Relaxed structures from a DFT study of Si at the coincidence interface of Rh(111) with β-Si3N4(0001)

They can include metastable forms and reference structures, such as a clean host or a free molecule. Learned potentials proposed many of the starting structures, and made any amorphous part.

A slab (N96Rh125Si73), relaxed in r2SCAN with the first 67 atoms held:
294
Lattice="13.4368 0 0 -6.7184 11.6366 0 0 0 34" pbc="T T F"
N 11.208 1.063 15.329
N 2.041 1.396 15.323
N 6.912 1.42 15.329
N 4.489 4.951 15.323
N 0.187 5.293 15.323
N 8.804 5.268 15.328
N -2.246 8.872 15.328
N 6.876 9.137 15.328
N 2.033 9.157 15.329
Si 5.164 1.599 15.392
Si -1.199 2.487 15.392
Si 9.484 3.669 15.429
Si -1.53 5.523 15.445
Si 5.546 6.323 15.445
Si 2.751 7.554 15.392
Si 5.152 9.348 15.429
Si -1.201 10.26 15.429
Si -4.018 11.432 15.445
N -2.229 3.907 15.501
N 4.496 7.736 15.501
N -2.269 11.634 15.501
N 2.239 3.88 16.629
N 8.957 0.001 16.717
Si 1.521 2.249 16.732
N -0.155 2.424 16.71
N 4.697 2.535 16.71
Si 4.01 4.074 16.732
Si 1.185 5.317 16.732
N 2.175 6.682 16.71
N -4.48 7.759 16.713
Si 10.708 0.245 16.761
Si 7.87 1.396 16.761
N 9.006 2.753 16.848
Si 8.342 6.039 16.802
N 6.59 6.101 16.846
N -1.86 6.539 16.846
Si -2.683 8.087 16.802
Si 7.775 9.151 16.802
Si 1.574 9.999 16.761
N 4.597 10.22 16.848
N -0.169 10.304 16.848
N -4.733 10.638 16.846
Rh 6.217 4.757 18.527
Rh -0.51 6.887 18.527
Rh -5.709 11.633 18.527
Rh 10.272 2.327 18.563
Rh 8.904 4.658 18.646
Rh -1.767 9.263 18.646
Rh 3.595 9.336 18.563
Rh 6.298 9.356 18.646
Rh -0.433 11.614 18.563
Rh -0.466 2.344 18.696
Rh 4.921 2.306 18.696
Rh 2.261 6.99 18.696
Rh 3.647 0.03 18.823
Rh 8.957 0.001 18.842
Rh 11.728 0.05 18.779
Rh 7.529 2.376 18.779
Rh -1.799 4.586 18.823
Rh -3.114 6.835 18.813
Rh 4.869 7.025 18.823
Rh 7.474 7.038 18.813
Rh 0.896 9.214 18.779
Rh -4.362 9.404 18.813
Rh 2.267 2.317 18.878
Rh 0.871 4.637 18.878
Rh 3.578 4.686 18.878
N 11.01 3.213 6.252
Si -1 6.455 6.43
N 3.975 7.372 6.372
Si 3.842 9.085 6.485
N -2.274 11.624 6.502
N 1.935 1.347 6.691
N 6.91 1.34 6.713
N 4.525 4.685 6.669
N 8.821 5.194 6.727
N -2.209 8.786 6.693
N 7.057 9.742 6.703
Si 5.618 10.488 6.747
N 11.715 0.489 6.812
N 0.765 6.167 6.768
N 2.12 8.969 6.848
Si 5.329 1.426 6.948
Si 12.055 2.148 6.858
Si 9.602 3.79 6.885
Si 5.094 6.168 6.901
Si 2.2 7.206 6.932
Si -1.441 10.168 6.963
Si -3.977 11.621 6.951
Si 8.221 6.124 7.973
N 6.396 6.409 8.038
N 8.912 7.763 8.004
Si 7.941 9.238 8.046
N 2.237 11.594 8.023
Si 7.906 1.415 8.066
Si 1.5 2.219 8.06
N -0.265 2.493 8.109
N 2.208 3.816 8.072
Si 3.982 3.978 8.069
N -1.832 6.447 8.082
Si -2.762 7.942 8.066
Si 1.526 9.988 8.142
Si 10.659 0.11 8.211
N 4.632 2.34 8.196
N 8.982 2.78 8.178
Si 1.3 5.284 8.23
N 4.576 10.083 8.205
N -0.218 10.204 8.17
N -4.321 10.558 8.228
N 2.443 6.547 8.472
N 11.154 3.918 9.498
N 8.643 5.312 9.544
Si -1.512 5.525 9.514
N 11.21 1.021 9.585
N 1.962 1.387 9.584
N 6.971 1.429 9.589
Si -1.233 2.51 9.586
Si 9.392 3.721 9.59
N 4.542 4.819 9.568
N 0.224 5.268 9.595
Si 5.524 6.284 9.588
N 4.525 7.734 9.647
N -2.249 8.771 9.589
N 1.994 9.156 9.623
N 6.976 9.24 9.56
Si 5.241 9.309 9.636
N -2.202 11.613 9.609
Si 5.228 1.579 9.653
Si 2.796 7.573 9.74
Si -1.209 10.164 9.657
Si -3.963 11.453 9.669
Si 10.716 0.175 11.046
Si 7.937 1.425 11.028
Si 1.519 2.267 11.014
N -0.242 2.466 11.016
N 8.948 2.862 11.047
N 2.245 3.873 11.023
Si 4 4.051 11.023
Si 8.239 6.151 11.003
N -2.002 6.333 11.013
N 6.493 6.316 11.038
N 8.955 7.754 11.019
Si -2.735 7.931 11.022
Si 7.931 9.175 11.02
N 2.251 11.632 11.021
N 4.713 2.438 11.06
Si 1.202 5.29 11.05
N 2.228 6.726 11.132
Si 1.534 10.026 11.058
N -0.216 10.182 11.075
N 4.727 10.208 11.052
N -4.475 10.599 11.083
N 11.222 1.024 12.473
N 1.984 1.405 12.466
N 6.951 1.435 12.472
Si 5.195 1.597 12.505
Si -1.204 2.471 12.48
Si 9.447 3.699 12.497
N 11.192 3.883 12.493
N 4.508 4.898 12.466
N 0.212 5.314 12.478
N 8.721 5.297 12.461
Si -1.54 5.495 12.485
Si 5.526 6.333 12.503
Si 2.735 7.569 12.544
N 4.484 7.756 12.537
N -2.223 8.774 12.475
N 2.012 9.178 12.498
N 6.944 9.192 12.469
Si 5.196 9.361 12.514
Si -1.208 10.206 12.52
Si -3.995 11.443 12.53
N -2.242 11.627 12.527
N 8.961 0.006 13.939
Si 10.71 0.185 13.915
Si 7.928 1.429 13.914
Si 1.521 2.269 13.906
N -0.23 2.455 13.915
N 4.709 2.456 13.925
N 8.963 2.849 13.948
N 2.24 3.879 13.919
Si 3.994 4.066 13.907
Si 1.196 5.299 13.913
Si 8.259 6.143 13.915
N -2.008 6.351 13.949
N 2.23 6.721 13.949
N -4.479 7.756 13.941
Si -2.732 7.952 13.922
Si 7.91 9.166 13.922
Si 1.525 10.04 13.924
N 6.509 6.315 13.954
N -0.224 10.219 13.958
N 4.704 10.215 13.954
N -4.505 10.598 13.968
Rh 11.618 1.544 20.849
Rh 2.249 8.556 20.85
Rh 0.89 1.524 20.922
Rh 6.286 1.527 20.85
Rh 4.947 3.885 20.922
Rh 0.877 6.218 20.921
Rh 8.921 6.186 20.914
Rh -3.104 8.508 20.913
Rh 4.916 8.554 20.949
Rh 7.617 8.569 20.913
Rh 3.631 1.54 20.979
Rh 8.952 1.556 20.958
Rh -0.479 3.837 20.98
Rh 2.238 3.872 21.032
Rh 7.598 3.891 20.963
Rh 10.287 3.852 20.952
Rh -1.786 6.184 20.962
Rh 3.564 6.249 20.979
Rh 6.25 6.205 20.964
Rh -0.454 8.508 20.964
Rh 0.889 10.849 20.958
Rh -4.467 10.873 20.963
Rh -1.767 10.855 20.953
Rh 3.593 10.857 20.961
Rh 6.292 10.863 20.966
Rh -0.441 0.772 23.133
Rh 2.244 0.773 23.149
Rh 4.942 0.772 23.14
Rh 7.616 0.775 23.129
Rh 10.303 0.767 23.128
Rh 6.266 3.104 23.133
Rh 8.947 3.105 23.144
Rh 11.637 3.083 23.143
Rh -0.449 5.42 23.149
Rh 4.921 5.428 23.148
Rh 10.289 5.416 23.131
Rh 0.89 7.746 23.134
Rh 3.574 7.767 23.14
Rh 6.268 7.768 23.129
Rh 8.957 7.752 23.092
Rh -3.122 10.074 23.131
Rh -0.45 10.068 23.144
Rh 2.234 10.079 23.129
Rh 4.938 10.086 23.145
Rh 0.886 3.099 23.166
Rh 3.585 3.09 23.167
Rh 2.244 5.434 23.165
Rh 7.595 5.434 23.152
Rh -1.791 7.733 23.152
Rh -5.806 10.091 23.155
Rh -0.458 2.318 25.312
Rh 2.241 2.321 25.338
Rh 4.934 2.316 25.312
Rh 7.611 2.317 25.323
Rh 10.294 2.318 25.304
Rh -1.798 4.644 25.324
Rh 0.894 4.646 25.338
Rh 6.268 4.643 25.323
Rh 8.953 4.648 25.319
Rh 3.58 4.65 25.336
Rh -3.144 6.972 25.298
Rh -0.443 6.977 25.323
Rh 2.241 6.987 25.311
Rh 4.925 6.983 25.323
Rh 7.614 6.986 25.297
Rh -4.472 9.298 25.3
Rh -1.789 9.3 25.32
Rh 0.9 9.304 25.324
Rh 3.584 9.31 25.304
Rh 6.272 9.305 25.32
Rh -5.828 11.635 25.324
Rh -3.129 11.627 25.324
Rh -0.444 11.628 25.304
Rh 2.239 11.63 25.312
Rh 4.924 11.635 25.324
Rh 0.895 1.548 27.476
Rh 3.587 1.544 27.479
Rh 6.271 1.544 27.472
Rh 8.955 1.545 27.47
Rh 11.64 1.551 27.471
Rh -0.455 3.874 27.481
Rh 2.239 3.877 27.492
Rh 4.926 3.876 27.475
Rh 7.612 3.878 27.477
Rh 10.298 3.877 27.475
Rh -1.791 6.206 27.46
Rh 0.896 6.205 27.474
Rh 3.584 6.209 27.479
Rh 6.272 6.202 27.46
Rh 8.956 6.206 27.46
Rh -3.139 8.528 27.462
Rh -0.449 8.529 27.479
Rh 2.243 8.533 27.471
Rh 4.927 8.532 27.475
Rh 7.617 8.529 27.463
Rh -4.483 10.858 27.462
Rh -1.791 10.856 27.476
Rh 0.899 10.858 27.471
Rh 3.581 10.862 27.472
Rh 6.271 10.859 27.478

A slab (N96Rh125Si72), relaxed in r2SCAN with the first 67 atoms held:
293
Lattice="13.4368 0 0 -6.7184 11.6366 0 0 0 34" pbc="T T F"
N 11.208 1.063 15.329
N 2.041 1.396 15.323
N 6.912 1.42 15.329
N 4.489 4.951 15.323
N 0.187 5.293 15.323
N 8.804 5.268 15.328
N -2.246 8.872 15.328
N 6.876 9.137 15.328
N 2.033 9.157 15.329
Si 5.164 1.599 15.392
Si -1.199 2.487 15.392
Si 9.484 3.669 15.429
Si -1.53 5.523 15.445
Si 5.546 6.323 15.445
Si 2.751 7.554 15.392
Si 5.152 9.348 15.429
Si -1.201 10.26 15.429
Si -4.018 11.432 15.445
N -2.229 3.907 15.501
N 4.496 7.736 15.501
N -2.269 11.634 15.501
N 2.239 3.88 16.629
N 8.957 0.001 16.717
Si 1.521 2.249 16.732
N -0.155 2.424 16.71
N 4.697 2.535 16.71
Si 4.01 4.074 16.732
Si 1.185 5.317 16.732
N 2.175 6.682 16.71
N -4.48 7.759 16.713
Si 10.708 0.245 16.761
Si 7.87 1.396 16.761
N 9.006 2.753 16.848
Si 8.342 6.039 16.802
N 6.59 6.101 16.846
N -1.86 6.539 16.846
Si -2.683 8.087 16.802
Si 7.775 9.151 16.802
Si 1.574 9.999 16.761
N 4.597 10.22 16.848
N -0.169 10.304 16.848
N -4.733 10.638 16.846
Rh 6.217 4.757 18.527
Rh -0.51 6.887 18.527
Rh -5.709 11.633 18.527
Rh 10.272 2.327 18.563
Rh 8.904 4.658 18.646
Rh -1.767 9.263 18.646
Rh 3.595 9.336 18.563
Rh 6.298 9.356 18.646
Rh -0.433 11.614 18.563
Rh -0.466 2.344 18.696
Rh 4.921 2.306 18.696
Rh 2.261 6.99 18.696
Rh 3.647 0.03 18.823
Rh 8.957 0.001 18.842
Rh 11.728 0.05 18.779
Rh 7.529 2.376 18.779
Rh -1.799 4.586 18.823
Rh -3.114 6.835 18.813
Rh 4.869 7.025 18.823
Rh 7.474 7.038 18.813
Rh 0.896 9.214 18.779
Rh -4.362 9.404 18.813
Rh 2.267 2.317 18.878
Rh 0.871 4.637 18.878
Rh 3.578 4.686 18.878
N 10.961 3.162 6.243
N 4.369 7.513 6.29
N -2.28 11.412 6.537
N 6.853 1.249 6.738
N 2.012 1.31 6.72
N 4.646 4.669 6.664
N 8.861 5.215 6.729
N 0.294 5.943 6.713
N 1.891 9.047 6.743
N 7.116 9.84 6.721
N 11.687 0.467 6.77
Si 12.038 2.132 6.838
Si 5.179 6.185 6.843
N -1.79 8.44 6.79
Si 9.58 3.777 6.883
Si 2.855 7.732 6.88
Si 5.271 1.317 6.981
Si -1.285 10.048 6.964
Si 5.731 10.594 7.045
Si -4.004 11.528 6.962
Si -0.952 6.888 7.07
Si 1.516 2.256 8.035
N 2.179 3.879 7.985
Si 3.974 4.005 8.011
Si 1.228 5.385 8.037
Si 8.206 6.09 7.988
N 8.881 7.782 7.985
Si 7.877 1.397 8.076
N -0.269 2.446 8.088
N 6.449 6.371 8.069
Si 7.909 9.234 8.094
Si 1.553 9.955 8.08
N 2.209 11.611 8.063
Si 10.613 0.113 8.219
N 4.581 2.314 8.177
N 8.933 2.792 8.177
N 2.384 6.684 8.219
Si -2.876 7.971 8.24
N -0.221 10.228 8.242
N -2.043 6.455 8.28
N 4.667 10.193 8.291
N -4.282 10.487 8.273
N 11.154 3.895 9.515
N 4.51 4.825 9.546
N 4.498 0.008 9.636
N 11.178 1.047 9.586
N 1.953 1.397 9.57
N 6.946 1.444 9.602
Si -1.233 2.486 9.575
Si 9.383 3.709 9.593
N 0.228 5.327 9.55
N 8.669 5.314 9.557
Si -1.521 5.476 9.606
Si 5.52 6.275 9.566
Si 2.754 7.558 9.639
N 4.5 7.717 9.62
N -2.272 8.83 9.643
N 2.008 9.165 9.613
N 6.96 9.216 9.587
Si 5.207 1.611 9.652
Si 5.206 9.296 9.653
Si -1.209 10.227 9.697
Si -3.967 11.468 9.686
N 8.963 0.001 11.03
Si 10.708 0.18 11.043
Si 7.925 1.425 11.03
Si 1.511 2.27 11.007
N -0.247 2.463 11.01
N 2.228 3.871 11.005
Si 3.979 4.064 11.005
Si 1.194 5.295 11.004
Si 8.23 6.144 11.008
N 6.485 6.309 11.032
N 8.957 7.754 11.021
Si 7.923 9.174 11.037
Si 1.545 10.024 11.04
N 4.7 2.456 11.065
N 8.938 2.863 11.053
N -2.005 6.336 11.061
N 2.228 6.718 11.065
Si -2.737 7.935 11.071
N -0.214 10.196 11.096
N 4.717 10.209 11.069
N -4.49 10.607 11.092
N 11.22 1.025 12.473
N 1.98 1.409 12.464
N 6.943 1.439 12.477
Si 5.188 1.607 12.504
Si -1.207 2.469 12.478
Si 9.444 3.698 12.499
N 11.191 3.884 12.502
N 4.492 4.903 12.459
N 0.218 5.316 12.463
N 8.718 5.297 12.466
Si -1.53 5.492 12.513
Si 5.519 6.331 12.495
Si 2.732 7.56 12.5
N 4.481 7.753 12.527
N -2.223 8.784 12.499
N 2.007 9.169 12.486
N 6.939 9.187 12.48
Si 5.186 9.359 12.519
Si -1.205 10.219 12.536
Si -4 11.449 12.537
N -2.247 11.633 12.535
N 8.96 0.003 13.939
Si 10.709 0.185 13.913
Si 7.926 1.427 13.912
Si 1.52 2.272 13.904
N -0.231 2.456 13.914
N 4.706 2.46 13.928
N 2.238 3.88 13.92
Si 3.991 4.07 13.902
Si 1.199 5.303 13.902
Si 8.252 6.141 13.916
N 2.232 6.725 13.93
N 8.956 7.755 13.944
Si -2.735 7.951 13.935
Si 7.909 9.166 13.925
Si 1.529 10.033 13.916
N 8.962 2.848 13.951
N 6.504 6.313 13.952
N -2.008 6.353 13.963
N -0.22 10.221 13.967
N 4.701 10.214 13.96
N -4.508 10.598 13.972
Rh 11.618 1.544 20.849
Rh 2.249 8.556 20.85
Rh 0.89 1.524 20.922
Rh 6.286 1.527 20.851
Rh 4.947 3.885 20.922
Rh 0.877 6.217 20.921
Rh 8.921 6.185 20.914
Rh -3.104 8.508 20.913
Rh 4.916 8.554 20.949
Rh 7.617 8.569 20.913
Rh 3.631 1.54 20.979
Rh 8.952 1.556 20.958
Rh -0.479 3.837 20.979
Rh 2.238 3.872 21.032
Rh 7.598 3.891 20.963
Rh 10.287 3.852 20.952
Rh -1.786 6.184 20.962
Rh 3.564 6.249 20.979
Rh 6.25 6.205 20.964
Rh -0.454 8.508 20.964
Rh 0.889 10.849 20.957
Rh -4.467 10.873 20.963
Rh -1.767 10.855 20.953
Rh 3.593 10.857 20.961
Rh 6.292 10.863 20.966
Rh -0.441 0.772 23.133
Rh 2.244 0.773 23.149
Rh 4.942 0.772 23.14
Rh 7.616 0.775 23.129
Rh 10.303 0.767 23.128
Rh 6.266 3.104 23.134
Rh 8.947 3.104 23.144
Rh 11.637 3.083 23.143
Rh -0.449 5.42 23.149
Rh 4.921 5.428 23.148
Rh 10.289 5.416 23.131
Rh 0.89 7.746 23.134
Rh 3.574 7.767 23.14
Rh 6.268 7.768 23.129
Rh 8.957 7.752 23.093
Rh -3.122 10.074 23.131
Rh -0.45 10.068 23.144
Rh 2.234 10.079 23.129
Rh 4.938 10.086 23.145
Rh 0.886 3.099 23.166
Rh 3.585 3.09 23.167
Rh 2.244 5.433 23.165
Rh 7.595 5.434 23.152
Rh -1.791 7.733 23.152
Rh -5.806 10.091 23.155
Rh -0.458 2.318 25.312
Rh 2.241 2.321 25.339
Rh 4.934 2.316 25.312
Rh 7.611 2.316 25.324
Rh 10.294 2.318 25.304
Rh -1.798 4.644 25.324
Rh 0.894 4.646 25.338
Rh 3.58 4.65 25.336
Rh 6.268 4.643 25.323
Rh 8.954 4.648 25.319
Rh -3.144 6.972 25.298
Rh -0.443 6.977 25.323
Rh 2.241 6.987 25.311
Rh 4.925 6.983 25.323
Rh 7.614 6.986 25.297
Rh -4.472 9.298 25.3
Rh -1.789 9.3 25.32
Rh 0.9 9.304 25.324
Rh 3.584 9.31 25.304
Rh 6.272 9.305 25.32
Rh -5.828 11.635 25.324
Rh -3.129 11.627 25.324
Rh -0.444 11.628 25.304
Rh 2.239 11.63 25.312
Rh 4.924 11.635 25.324
Rh 0.895 1.548 27.476
Rh 3.587 1.544 27.479
Rh 6.271 1.544 27.472
Rh 8.955 1.545 27.47
Rh 11.64 1.551 27.471
Rh -0.455 3.874 27.481
Rh 2.239 3.876 27.492
Rh 4.926 3.875 27.475
Rh 7.612 3.878 27.477
Rh 10.298 3.877 27.475
Rh -1.791 6.205 27.46
Rh 0.896 6.205 27.474
Rh 3.584 6.209 27.479
Rh 6.272 6.202 27.46
Rh 8.956 6.206 27.46
Rh -3.139 8.528 27.462
Rh -0.449 8.528 27.479
Rh 2.243 8.533 27.471
Rh 4.927 8.532 27.475
Rh 7.617 8.529 27.463
Rh -4.483 10.858 27.462
Rh -1.791 10.856 27.476
Rh 0.899 10.858 27.471
Rh 3.581 10.862 27.472
Rh 6.271 10.859 27.478
